First-principles data

Task: estimate the r²SCAN result for iridium tin boride (Ir7Sn4B3) [P6_3/m, no. 176].
Answer: calculated band-gap energy (incl. SOC) 0.00 eV